Calculated properties

## interstitial H in a stack of monoclinic HfO2(010) between TiN(001) electrodes, 4.2 Å from the electrode's outer plane at interface 1, in the monoclinic HfO2, 9.4×10¹³ per cm²
LAK results
remark: one site in one model; includes another atom's leaving its site; includes a wider rearrangement of the stack; only its sign was checked against measurements
ΔSBH for electrons (positive = increase in effective work function): 0.30 eV

## Y on Al's site in a stack of amorphous Al2O3 between TiN(001) electrodes with 5.2 more O per nm², 3.6 Å from the electrode's outer plane at interface 1, in the amorphous Al2O3, at a site bonded to 1 N + 5 O, 8.6×10¹³ per cm²
HSE06 results
remark: one site in one model; the defect moves or rebonds away from this site; includes a wider rearrangement of the stack; another form of the defect shifts it differently; only its sign was checked against measurements
ΔSBH for electrons (positive = increase in effective work function): -1.02 eV

## interstitial F in a stack of orthorhombic Hf0.5Zr0.5O2 between W(001) electrodes with 6.0 more O per nm², 2.5 angstrom from the electrode's outer atomic plane at interface no. 1, 7.5×10¹³ per square centimetre
PBEsol results
remark: one site in one model; the defect moves or rebonds away from this site; includes a wider rearrangement of the stack; only its sign was checked against measurements
ΔSBH for electrons (positive = increase in effective work function): 0.13 eV

## N on O's site in a stack of orthorhombic Hf0.5Zr0.5O2 between TiN(111) electrodes with 5.6 more O per nm², 1.3 Å from the electrode's outer plane at interface 2, at a site bonded to 3 Ti + 1 Zr, 6.3×10¹³ per cm²
HSE06 results
remark: one site in one model; run without spin; only its sign was checked against measurements
ΔSBH for electrons (positive = increase in effective work function): 0.08 eV

## oxygen vacancy defect in an amorphous ZrO2 capacitor with top and bottom TiN(001) electrodes and 5.2 more oxygen atoms per nm², 1.9 Å from the outermost atomic plane of the electrode at interface 1, coordinated by 1 Ti and 2 Zr, 8.6×10¹³ cm⁻²
LAK results
remark: one site in one model; only metastable here; includes a wider rearrangement of the stack; only its sign was checked against measurements
ΔSBH for electrons (positive = increase in effective work function): -0.20 eV

## H on O's site in a stack of monoclinic HfO2(010) between W(110) electrodes, 1.5 Å from the electrode's outer plane at interface 1, at a site bonded to 1 Hf + 2 W, 9.4×10¹³ per cm²
PBEsol results
remark: one site in one model; includes another atom's leaving its site; only its sign was checked against measurements
ΔSBH for electrons (positive = increase in effective work function): 0.00 eV

## interstitial N atom in a symmetric Pt(111)/amorphous HfO2/Pt(111) structure, 0.9 angstrom from the electrode's outer atomic plane at interface no. 1, 9.9×10¹³ per square centimetre
r2SCAN results
remark: one site in one model; only its sign was checked against measurements
ΔSBH for electrons (positive = increase in effective work function): 0.00 eV

## an O vacancy in a stack of amorphous HfO2 between TaN(001) electrodes with 4.8 more O per nm², 2.0 Å from the electrode's outer plane at interface 1, at a site bonded to 2 Hf + 1 Ta, 8.0×10¹³ per cm²
PBEsol results
remark: one site in one model; includes another atom's leaving its site; only metastable here; only its sign was checked against measurements
ΔSBH for electrons (positive = increase in effective work function): -0.02 eV